Computed values

hexagonal CsMgCl3 by DFT (PBEsol) -> frequency of the lowest Γ-point optical mode (negative values denote imaginary frequencies) 33.42 1/cm
rhombohedral LuBiO3 (R-3), at a pressure of 2 GPa by DFT (PBEsol) -> frequency of the lowest Γ-point optical mode (negative values denote imaginary frequencies) 102.1 1/cm, ε_∞ (isotropic average) 5.697, polarization-averaged long-wavelength refractive index 2.387, birefringence Δn (n_e − n_o) -0.054
trigonal Cu3Rh4Ge2 (P-3m1) by DFT (PBEsol) -> frequency of the lowest Γ-point optical mode (negative values denote imaginary frequencies) 95.88 1/cm
tetragonal Co4Al3Si (P4/mmm) by DFT (PBEsol) -> frequency of the lowest Γ-point optical mode (negative values denote imaginary frequencies) 126.9 1/cm
tetragonal Al4C2SSe (I-4) by DFT (PBEsol) -> frequency of the lowest Γ-point optical mode (negative values denote imaginary frequencies) 157.4 1/cm, ε_∞ (isotropic average) 7.074, polarization-averaged long-wavelength refractive index 2.660
hexagonal Ti2AlN (P6_3/mmc), +1% (0001) biaxial strain by CHGNet 0.3.0 (machine-learned potential) -> frequency of the lowest Γ-point optical mode (negative values denote imaginary frequencies) 38.85 1/cm
tetragonal Cs2Rb2OAt2 (I4/mmm) by PET-MAD-S 1.6+D3(BJ) (machine-learned potential) -> frequency of the lowest Γ-point optical mode (negative values denote imaginary frequencies) 27.56 1/cm
ZnSiO3 (R32) by rigid-ion Morse (force field) -> frequency of the lowest Γ-point optical mode (negative values denote imaginary frequencies) 146.0 1/cm